Q: What does ωB97M-V//r2SCAN+rVV10 give for adsorbed InCl3 on unpassivated Ge(100) with a p(2×2) buckled-dimer reconstruction (coverage 0.78 per nm², reacted: split into In (unbound) and 3 × Cl (on Ge), 3 In-Cl bonds opened) (remark: the same calculation in r2SCAN+rVV10 missed its lab check; counts from the monomer, though the vapour can be largely dimers; other products may be lower)?
A: The ΔE_ads, reactive, from the gas phase (exothermic < 0) is -3.26 eV.

Q: What does HSE06 on r2SCAN geometries give for a Zn atom (bonded to 4 O; 3.64 Å from the defect) at an O vacancy holding one H (charge +1; as H on metal; the missing O was bonded to 3 In and 1 Zn; nearest metals Zn at 1.8 Å, In at 2.1 Å, In at 2.5 Å, In at 2.6 Å and Zn at 3.6 Å) in amorphous In-Ga-Zn oxide (In:Ga:Zn = 3:1:2) (remark: such values missed their lab check; a learned potential made the glass)?
A: The zinc-67 quadrupolar coupling C_Q is -31.7 MHz.

Q: What does HSE06//r2SCAN+rVV10 give for aminated monoclinic HfO2(001), with 3.8 bridging NH2 and 3.8 bridging OH per nm², after replacing 3.8 NH2 per nm² by F (in-plane supercell area: 1.05 nm2) (remark: the starting surface has a lower form)?
A: The E_HOMO of the slab (vs. vacuum level) is -7.95 eV and the E_LUMO − E_vac of the slab is -2.68 eV.

Task: estimate the LC-ωPBE-D3(BJ)/SMD//B3LYP-D4 result for the aqueous cleavage of the Ge-O bond of Ge(GeH3)3-OH (a cluster model of germanium) by H2O2 (keeping its O-O bond) (3 additional explicit water molecules, 1 M etchant, associative mechanism) (remark: this method missed its lab check; the change with temperature is unreliable).
Answer: per-bond log10 TST rate (rate in s⁻¹) for 1 M etchant at T = 80 °C -4.6

Task: estimate the HSE06 result for N_i-N_i in hexagonal gallium nitride (charge +1, spin 1/2, about C1 symmetry, nucleus: Ga with 4 N at 1.91 to 1.96 Å, 2.45 Å from the atom with the most spin) (remark: the isotropic part lacks core polarization).
Answer: ⁶⁹Ga A-tensor eigenvalue of least magnitude 29.9 MHz, ⁶⁹Ga principal hyperfine coupling constant (second largest in magnitude) 33.4 MHz and ⁶⁹Ga principal hyperfine coupling constant (largest in magnitude) 40.4 MHz

Task: estimate the HSE06 on r2SCAN geometries result for an In atom (bonded to 5 O; 3.92 Å from the defect) at an O vacancy holding two H (charge 0; as two H on metals; the missing O was bonded to 3 In and 1 Ga; nearest metals In at 2.2 Å, In at 2.2 Å, In at 2.2 Å, Ga at 2.3 Å and In at 3.1 Å) in In-Ga-Zn oxide (amorphous, 4:1:1 metal atomic ratio) (remark: such values missed their lab check, which had only other elements; a learned potential made the glass).
Answer: C_Q (e²qQ/h) of ¹¹⁵In -82 MHz

Task: estimate the LDA on r2SCAN+rVV10 geometries result for H on the O sublattice at the 180° domain boundary on (010) in polar orthorhombic HfO2 (Pca2_1, No. 29) (locally Pbca, tetragonal mode reversed, no shift of the polar layers, q = +1, 3-coordinate O site, defect at (0.25, 0.75, 0.25) in the nonpolar parent cell, 53 Å² of wall per defect) (remark: not checked against measurements; uncorrected for its images' field, which can attract the wall).
Answer: E_bind (defect–wall, positive when attractive) 0.001 eV and energy difference between the two domains (absolute value) 0.000 eV

Task: estimate the rev-vdW-DF2 result for the Langmuir–Hinshelwood step H* + Ir(CH3CH(CH2)CH3)(CO)3* → CH3CH(CH3)CH3* + Ir(CO)3* on IrAl(110) (Al/Ir-terminated) (remark: this method puts whole depositions too far uphill).
Answer: ΔE of reaction with adsorbates at infinite separation -0.19 eV

Q: What does PBE0-D3(BJ)//ωB97X-D3(BJ) give for the gas-phase ion-pair formation e⁻ + Me2O → CH2OMe⁺ + H⁻ + e⁻ (parent molecule: dimethyl ether) (remark: not checked against measurements)?
A: The minimum energy thermochemically required for the reaction at 0 K is 10.43 eV.

Task: estimate the r2SCAN on r2SCAN+rVV10 geometries result for an O atom (bonded to C) of intact adsorbed COS on Ir(111), with a quarter layer of O in fcc hollows (2×2) (coverage 0.98 per nm²) (remark: at best metastable, as a reacted form is lower).
Answer: Q_Bader of O (ground state) -1.10 e, q_Bader(O) with the core hole (hole charge included) -0.72 e and Bader electrons gained by the adsorbate upon core-hole creation (overestimates the charge transfer) 0.79

Q: What does optB86b-vdW on r2SCAN geometries give for dissolved Cu in MoP (P-6m2) (rich limits set by the pure elements or spontaneous vacancies, ignoring other compounds) (remark: the same calculation in r2SCAN missed its lab check)?
A: The Mo-rich equilibrium activation enthalpy of diffusion via V_P, with its most stable site as the zero of energy is 3.68 eV and the activation energy for P-vacancy-mediated diffusion at equilibrium under P-rich conditions, referenced to the most stable site is 6.59 eV.

Q: What does HSE06 give for normal Si-O bond near the interface of a-SiO2 on a-InGaZnO4 (0.4 Å into the amorphous InGaZnO4 from interface 1, total charge 0, reaction: Si-O + H2S → Si-SH + H-O) (remark: one path at one site in one model; not checked against measurements)?
A: The IS energy referenced to the separated reactants, neutral site and gas-phase H2S is 1.20 eV, the ETS − E(site⁰) − E(H2S, gas) is 4.76 eV and the final-state energy relative to the isolated neutral site and gas-phase H2S is 2.58 eV.

Q: What does r2SCAN+rVV10 give for the reaction Si-OH + HCl → Si-Cl + H2O of one molecule with one Si-OH bond in amorphous SiO2 containing one OH for every six silicon atoms (simulated as Si36O75H6) (one representative site: d(Si–O) = 1.62 Å, ∠Si–O–H = 115°, attacked Si neighbors 4 O, leaving O neighbors 1 H + 1 Si) (remark: barely checked against measurements; the glass is a bond-switching model; probably about 0.2 eV too low, to judge by coupled cluster on molecules; leaves out any barrier to the bond's final parting)?
A: The E(TS) − E(free molecule) − E(empty glass) is 0.98 eV and the Ea (from the molecule's lowest state next to the bond) is 1.12 eV.

Task: estimate the PBEsol result for diffusion of the Ru self-interstitial along the coincidence interface of RuAl(110) with Ti(0001) (CSL-type match of 10:18 surface cells, in-plane rotation 5.3°, Ti strain -2.2% and -4.2%) (remark: the same calculation in r2SCAN missed its lab check; an idealized interface).
Answer: energy of the defect at the boundary minus that of the same defect in bulk RuAl -4.92 eV

Task: estimate the r2SCAN ΔSCF on r2SCAN+rVV10 geometries result for a C atom (bonded to 2 H, O and C) of intact adsorbed EtOH on hydroxylated wurtzite ZnO(0001) (5.6 bridging OH/nm²) (surface coverage 0.92 nm⁻²) (remark: the slab has an unscreened polarization field; the slab's own field lowers the top's lines by roughly 0.2 eV against the substrate's; at best metastable, as a reacted form is lower; a bond of the surface opens).
Answer: EB(C 1s) (adsorbate-free surface E_vac = 0, calibrated to one experimental line) 290.07 eV

Q: What does HSE06 on r2SCAN geometries give for an H atom (neighbours Zn at 1.62 Å (which has 3 O), Ga at 1.87 Å (5 O); nearest O at 2.42 and 2.45 Å) at interstitial H (charge -1; as H on metal; nearest metals Zn at 1.6 Å, Ga at 1.9 Å, Zn at 2.3 Å, Ga at 2.8 Å and Ga at 3.0 Å) in In-Ga-Zn oxide (amorphous, 2:3:1 metal atomic ratio) (remark: such values missed their lab check, which had only other elements; a learned potential made the glass; usually not the lowest form at this charge)?
A: The quadrupolar coupling C_Q(²H) is 0.053 MHz and the ηQ is 0.63.

Q: What does transition-state theory on r2SCAN+rVV10 give for the reaction [C6H5S]* + Ru(EtCp)2 → EtCp* + [C6H5S]Ru(EtCp) (Ru(EtCp)2 = bis(ethylcyclopentadienyl)ruthenium) at a full inhibitor layer of benzenethiol (bound by PhSH → C6H5S* + ½ H2; 2.8 per nm²), less one molecule per cell, on clean TiN(100) surface (1.78 nm² slab cell, gas phase at 10 Pa) (remark: not checked against measurements; a lower path may exist; from a constrained structure, not a true saddle; its electronic state is in doubt; with estimated vibrations)?
A: The log10(r_net / s⁻¹) per site at 150 °C, competing reactions neglected is -33.2, the log10(r_net / s⁻¹) per site at 250 °C, competing reactions neglected is -26.2 and the log10(r_net / s⁻¹) per site at 350 °C, competing reactions neglected is -21.6.

Task: estimate the HSE06 result for N_O-Al_Ga in IGZO (P2/m, No. 10) (Ga and Zn ordered in rows, charge +2, spin 1/2, on the O site with 2 Ga and 2 Zn at a mean 1.99 Å, about Cs symmetry, nucleus: Zn with 3 O at 1.97 to 1.98 Å and 1 N at 2.12 Å, 2.12 Å from the atom with the most spin, mean of 2 alike).
Answer: ⁶⁷Zn electric quadrupole coupling e²qQ/h 17.2 MHz, quadrupolar asymmetry parameter ηQ 0.42, spin-up minus spin-down electron count in the atom's Voronoi cell 0.035 electrons, site-projected net spin of s character (PAW sphere) 0.005 electrons, p contribution to the site's PAW-sphere spin magnetisation 0.014 electrons and atomic d spin population ρd (PAW sphere) 0.016 electrons

Task: estimate the HISS result for the Y_Hf defect in ordered Hf0.5Zr0.5O2 (Pc, No. 7) (net spin moment: 2 μB for charge +1, 1 μB for charge 0, metastable defect configuration for charge 0) (remark: the same atoms are lower as another defect; such values missed their lab check).
Answer: Eem^vert (e⁻ capture, initial q = +1) 4.11 eV

Task: estimate the RPBE on r2SCAN+rVV10 geometries result for a short-circuited Pt(001)/PbTiO3(001)/Pt(001) capacitor with a tetragonal P4mm film (21 cation planes thick, ending in PbO, fcc Pt strained to fit the film, abrupt single-domain model) (remark: the same calculation in r2SCAN+rVV10 missed its lab check; includes any change in the interface's bonding).
Answer: electron barrier change ΔΦn upon polarization switching (away from the electrode minus toward it) 0.33 eV

Task: estimate the rev-vdW-DF2//r2SCAN+rVV10 result for MoCl5 adsorbed on a full inhibitor layer of acetic acid (bound by AcOH + OH* → C2H3O2* + H2O; 4.1 per nm²) on non-crystalline TiO2 with 4.1 surface OH groups per square nanometer (1.46 nm² periodic slab model) (remark: not checked against measurements; one patch of a glass that a learned potential made).
Answer: molecular ΔE_ads (negative for binding) -0.93 eV

Task: estimate the ωB97M-V//ωB97X-D3(BJ) result for gaseous MeCpH (name: 1-methylcyclopentadiene).
Answer: vertical IP 8.07 eV and adiabatic ionization energy 7.84 eV

Task: estimate the ωB97M-V//ωB97X-D3(BJ) result for gaseous HfO(OH) (name: hydroxooxohafnium) (remark: not checked against measurements).
Answer: vertical IP 7.36 eV, adiabatic ionization energy 7.22 eV, vertical EA 1.56 eV, EA_ad 1.60 eV and anion vertical detachment energy 1.69 eV

Q: What does r2SCAN give for Ca and Si co-doped wurtzite AlN (8.33% and 8.33% of cation sites, respectively) ((0001) thin film, -2% epitaxial strain, one Al40Ca4Si4N48 SQS supercell, lowest unconstrained path found for ferroelectric switching of 48 f.u.) (remark: not checked against measurements)?
A: The polarization switching barrier is 86.8 meV per formula unit.

Task: estimate the r2SCAN+rVV10//rev-vdW-DF2 result for the reaction Zn(Me-amd)(C2H5)* → Zn(Me-amd)* + C2H5* on Ru(0001) (Me-amd: N,N'-dimethylacetamidinate) (remark: the same calculation in rev-vdW-DF2 missed its lab check; no saddle, as the path falls straight to the products; a reactant or product has no intact minimum).
Answer: top of the proposed energy profile, with the gas-phase reactant as the zero of energy -3.43 eV

Q: What does RPBE//rev-vdW-DF2 give for the surface reaction TiF4(ads) + AlH3(ads) → AlH3F(ads) + TiF3(ads) on Al-terminated Al3Ti(110) (remark: this method puts whole depositions too far uphill)?
A: The ΔE of reaction with adsorbates at infinite separation is 0.60 eV.

Q: What does ωB97M-V//ωB97X-D3(BJ) give for the gas-phase ion-pair formation e⁻ + InMe2(iBu) → InMe2⁻ + iBu⁺ (rearranged) + e⁻ (remark: not checked against measurements)?
A: The minimum energy thermochemically required for the reaction at 0 K is 7.74 eV.

Q: What does scalar-relativistic r2SCAN give for an isolated pair of neutral Ne and Re atoms (lowest electronic state found, relative to the separate atoms) (remark: not checked against measurements)?
A: The interatomic potential at 0.6 Å is 596.0 eV, the interatomic potential at 0.7 Å is 336.6 eV and the interatomic potential at 0.8 Å is 200.2 eV.

Task: estimate the optB88-vdW//rev-vdW-DF2 result for CH2C(N)CH2O on Cu(111) (remark: the same calculation in rev-vdW-DF2 missed its lab check).
Answer: formation energy referenced to gas-phase CH4, NH3, H2O and H2 4.71 eV

Task: estimate the r2SCAN on r2SCAN+rVV10 geometries result for a free-standing ZrO2 slab (parent phase: monoclinic P21/c, orientation: (010), cation layers: 6) (ε∥ = +1.5% (biaxial), no surface passivation) (remark: not checked against measurements).
Answer: surface energy (mean of both faces, relative to the equally strained crystal) 1.46 J/m^2, total energy minus that of the strain-free bulk P21/c structure 423.7 meV per cation, total energy of the uncleaved crystal at matching strain relative to that of undeformed monoclinic bulk (space group P21/c) 3.7 meV per cation and absolute difference in E_vac between the top and bottom surfaces 0.00 eV

Q: What does r2SCAN+rVV10 give for the reaction Si-H* + HfCl4 → Si-Cl* + HfHCl3 (ligand's swap with surface hydrogen) on H-terminated Si(100)-(2×1) with one H per dimer atom (1.18 nm² simulation cell)?
A: The d(Si–Cl) at the TS (bond formed) is 2.27 Å, the d(Hf–H) at the TS (bond formed) is 1.89 Å, the transition-state interatomic distance of the Si–H bond broken in the reaction is 1.92 Å, the transition-state interatomic distance of the Hf–Cl bond broken in the reaction is 2.59 Å and the lower bound on the imaginary mode frequency at the first-order saddle point is 33 cm-1.

Task: estimate the PBE0-D3(BJ) result for the gas-phase reaction Ga(OtBu)3 → Ga(OtBu)2 + OtBu (remark: not checked against measurements).
Answer: ΔH_diss(298 K) of the bond 360.4 kJ/mol and ΔS_rxn at 298 K and 1 bar 211 J/(mol K)